With optB88-vdW, we obtain for AlNbC2 (space group No. 186) an electron effective mass of 0.33 electron masses.

Calculations on Ca2TiSiO6 (space group Fm-3m) (+4.5% biaxial strain in the (001) plane) with r2SCAN+D3(BJ) yield an electron effective mass of 1.22 electron masses.

Calculations on B2Te5 (space group No. 87) with DFT-PBEsol yield an electron effective mass of 0.31 electron masses.

Calculations on WMoTe4 (space group No. 187) ((0001) biaxial strain, ε = +1.5%) with DFT (LDA) (remark: doubtful) yield an electron effective mass of 0.50 electron masses.

Calculations on B4N3P (space group No. 8) ((001) biaxial strain, ε = -1.5%) with DFT-PBE yield an electron effective mass of 0.43 electron masses.

With GLLB-SC, we obtain for AuAlCl4 (space group No. 12) (under an applied pressure of 4 GPa) an electron effective mass of 0.52 electron masses.

Calculations on YSc3GaN5 (space group I4mm) (on the lattice of YSc3InN5) with DFT-PBEsol (remark: doubtful: the gap is so narrow that the bands may be inverted) yield an electron effective mass of 0.20 electron masses.

With DFT (LDA), we obtain for tetragonal SnF2 (+4.5% [001] uniaxial strain, lateral dimensions fixed) an electron effective mass of 0.65 electron masses.

With DFT (r2SCAN), we obtain for SnGeSi2O8 (space group No. 47) an electron effective mass of 0.31 electron masses.

With DFT-PBEsol, we obtain for SnSi4C5 (space group No. 160) an electron effective mass of 0.37 electron masses.

With WC, we obtain for Ba3SrNb2O9 (space group No. 194) (under an applied pressure of 6 GPa) an electron effective mass of 1.32 electron masses.

In experiments on unstrained ZnO (phase not stated), the electron mass is 0.24 m_e (single crystal, bare mass, above LO phonon frequency, Faraday effect). Calculations on ZnO (space group No. 216) ((111) biaxial strain, ε = +1.5%) with DFT-PBEsol yield an electron effective mass of 0.11 electron masses.